Simulation summary

initially bare Ir(100), after adsorbing 0.9 H per nm², 1.18 nm² cell by r2SCAN+rVV10 (remark: from a provisional projection) => mean H-Ir ICOHP for added H bonded to 2 Ir -2.23 eV, ICOBI-derived mean bond order of H–Ir bonds formed by added H having 2 Ir in the first coordination shell 0.33